1. MgO (space group Fm-3m), Li on Mg's site next to N on O's site, charge +3, spin 1/2, about Cs symmetry, nucleus: Mg with 5 O at 1.95 to 2.14 Å and 1 N at 2.34 Å, 2.34 Å from the atom with the most spin, mean of 2 alike: HSE06 (remark: the isotropic part lacks core polarization) isotropic HFCC of magnesium-25 1.70 MHz, anisotropic ²⁵Mg hyperfine coupling constant b (A∥ = a + 2b) 0.17 MHz
2. monoclinic HfO₂ (space group P2₁/c), complex of Mg substituting for Hf and Ti substituting for Hf, charge -1, spin 1/2, about C1 symmetry, nucleus: Mg with 6 O at 2.09 to 2.28 Å, part of the defect, 2.16 Å from the atom with the most spin: r2SCAN on HSE06 geometries (remark: this charge is never the stable one; the isotropic part lacks core polarization) isotropic HFCC of magnesium-25 2.20 MHz, anisotropic ²⁵Mg hyperfine coupling constant b (A∥ = a + 2b) -0.20 MHz
3. 4H-SiC, complex of B substituting for Si and Mg substituting for Si, 4H polytype, charge 0, spin 3/2, on the quasi-cubic site of Si and the quasi-cubic site of Si, about C1 symmetry, nucleus: Mg with 4 C at 2.12 to 2.16 Å, part of the defect, 2.12 Å from the atom with the most spin: r2SCAN on HSE06 geometries (remark: the ground state is unsure; the isotropic part lacks core polarization) isotropic HFCC of magnesium-25 3.36 MHz, anisotropic ²⁵Mg hyperfine coupling constant b (A∥ = a + 2b) -0.46 MHz
4. monoclinic ZrO2 (space group P21/c), F on O's site next to Mg on Zr's site, charge 0, spin 1/2, on the O site with 3 Zr at a mean 2.09 Å, about C1 symmetry, nucleus: Mg with 1 F at 2.06 Å and 6 O at 2.14 to 2.45 Å, part of the defect, 2.18 Å from the atom with the most spin: r2SCAN on HSE06 geometries (remark: this charge is never the stable one; the isotropic part lacks core polarization) isotropic HFCC of magnesium-25 2.13 MHz, anisotropic ²⁵Mg hyperfine coupling constant b (A∥ = a + 2b) -0.22 MHz